Computed values

[r2SCAN meta-GGA] Na_i in amorphous InGaZnO4, defect charge +1, ensemble average over cells (remark: a learned potential made the glass): Bader atomic charge of Na at the TS of the hop = 0.85 e, total magnetization at the diffusion saddle point = 0 μ_B, distance from Na to its nearest atom at the transition state of migration = 2.09 Å, deformation energy of the glass at the diffusion transition state = 1.97 eV
[harmonic transition-state theory on rev-vdW-DF2] dissociation of adsorbed AlF into adsorbed Al and F on W(110) (remark: this method missed its lab check on barriers): log₁₀ of the forward rate constant kf (s⁻¹) at 200 °C = 0.6, log₁₀ of the forward rate constant kf (s⁻¹) at 300 °C = 2.6, log₁₀ of the forward rate constant kf (s⁻¹) at 400 °C = 4.0, log10 of the reverse rate constant in s⁻¹ at 300 °C, per site at unit coverages = 9.9, log10 of the fraction of gas-phase collisions with the surface that lead to reaction at 300 °C = 0.0
[HISS] substitutional F at the O site in a-InGaZnO with In:Ga:Zn = 3:2:1, first shell of the O site before the defect is introduced: Ga at 1.84 Å, In at 2.08 and 2.11 Å (remark: a learned potential made the glass; not checked against measurements; one site in one model; includes a lasting rearrangement of the glass): (-1/+1) thermodynamic transition level below the conduction band edge = -0.75 eV
[DFT-LDA] P21/c HfO2 with 9.38% of the cations replaced by Cd, charge-balanced by O vacancies at 4.69% site concentration, σ = 0, single SQS configuration, Hf29Cd3O61 (remark: not checked against measurements): average high-frequency dielectric constant ε∞ = 4.92
[r²SCAN-D4/SMD//B3LYP-D4] the aqueous cleavage of the Si-O bond of Si(OH)3-OSiH3 (a cluster model of SiO2) by water (helped by H2PO4⁻), 3 further explicit waters, etchant at 1 mol/L, associative path (remark: this method missed its lab check): ΔG(separated reactants → product complex) at 25 °C = 16.0 kJ mol⁻¹
[DD-r²SCAN] monoclinic HfO2, nitrogen-on-oxygen substitution, O site type: 3 × Hf at mean 2.08 Å, spin polarization 1 μB at q = +6 and 0 μB at q = +5, metastable minimum used for q = +5 (remark: it has rearranged away from the named sites; an unsure charge correction; other motions may carry the capture; such barriers missed their lab check, and real ones can be far lower): activation barrier for capture of an electron at charge +6, Marcus model = 2.08 eV
[RPBE//r²SCAN+rVV10] amorphous SiO2 with 4.1 OH per nm², reaction O-SiH(NMe2)2* → O-SiH(NMeCH2)* + HNMe2 (hydrogen transfer between ligands; following O-H* + SiH(NMe2)3 → O-SiH(NMe2)2* + HNMe2; the grafted Si is bonded to one O of the surface), 1.45 nm² cell (remark: not checked against measurements; one patch of a glass that a learned potential made): best-site reaction energy, products separated = 1.81 eV
[LAK + Boltzmann transport with a constant mean free path] Zr5NiSb3 (zirconium nickel antimonide) (P63/mcm, No. 193), relaxed using the r2SCAN functional (remark: the same calculation in r2SCAN missed its lab check; the mean Hall coefficient's sign depends on the scattering that is assumed; so anisotropic that a polycrystal's value can lie far from the mean): ordinary RH (B ∥ a, B → 0, 295 K) = 2.26 ×10⁻¹⁰ m³/C, ordinary part of the weak-field Hall coefficient at 295 K for H//c (RH < 0 if electron-like) = 5.83 ×10⁻¹⁰ m³/C, direction-averaged ordinary low-field Hall coefficient RH at 295 K (negative for electrons) = 3.45 ×10⁻¹⁰ m³/C